Computed values

We ran rev-vdW-DF2 on SiOH(ads) on Mo(111) (remark: this method missed its lab check) and found that its reaction energy to form it from the gases H2O, SiH4 and H2 is -2.70 eV.

We ran r2SCAN+rVV10 on rescaled r2SCAN geometries on N_i in PtAl2 (Fm-3m, #225) (under 1 bar of N2, if no compound forms) (remark: not checked against measurements; a lower, broken-up form of the interstitial isn't counted) and found that its log₁₀ ceq (dissolved N atoms per host atom, T = 100 °C) is -18.9, its log₁₀ ceq (dissolved N atoms per host atom, T = 400 °C) is -12.3 and its log₁₀ ceq (dissolved N atoms per host atom, T = 800 °C) is -9.1.

We ran rev-vdW-DF2 on Ir(acac)3 adsorbed on Ir(111) precovered with 1.9 acac per nm² (1.61 nm² cell, acac: acetylacetonate) and found that its max. C-C bond length (adsorbate) is 1.51 angstrom, its longest Ir–O bond in the adsorbed species is 2.02 angstrom and its longest C–O bond in the adsorbed species is 1.29 angstrom.

When polar orthorhombic (Pca21) ZrO2 with Ca on 3.12% of the cation sites and compensating vacancies on 1.56% of the O sites ((111) film at -1% biaxial strain, one quasi-random Zr31CaO63 cell, lowest unconstrained path found for polarization reversal in 32 formula units) is calculated with DFT (PBEsol) (remark: not checked against measurements), the ΔEsw (switching barrier) is 26.5 meV per formula unit.